Computed values

Formula	System	Method	Remark	NQCC C_Q for ¹⁷O [MHz]
amorphous InGaZnO4 generated with a cooling rate of 3 K/ps	O atom (bonded to 1 Ga and 2 Zn; 2.95 Å from the defect) at an O vacancy holding one H (charge +1; as H on metal; the missing O was bonded to 3 In; nearest metals In at 2.1 Å, In at 2.1 Å, In at 2.2 Å, Zn at 2.9 Å and Ga at 3.4 Å)	HSE06 on r2SCAN geometries	such values missed their lab check; a learned potential made the glass	4.99